Simulation summary

Nb<sub>2</sub>TaC<sub>3</sub> (#71), (001) plane strained biaxially by -1% by DFT (PBE) => electronic density of states near the Fermi level (within about 0.2 eV) 0.319 states/eV per atom
NbAs<sub>2</sub> (#12), shear strain of +4.5% between the [010] and [100] directions by DFT-LDA => electronic density of states near the Fermi level (within about 0.2 eV) 0.101 states/eV per atom, strain energy 9.599 meV per atom, shearing stress 3.892 GPa
Sn<sub>2</sub>Si<sub>3</sub>CGe<sub>4</sub> (#44), (001) plane strained biaxially by +1% by vdW-DF => electronic density of states near the Fermi level (within about 0.2 eV) 0.111 states/eV per atom, strain energy 1.691 meV per atom, mean biaxial stress (tension positive) 1.081 GPa
PbSiCSn (#25), uniaxial strain ∥ [010]: +2%, transverse dimensions constant by DFT-LDA => electronic density of states near the Fermi level (within about 0.2 eV) 0.278 states/eV per atom, mean Fermi velocity ⟨v<sub>F</sub>⟩ 8.563 10⁵ m/s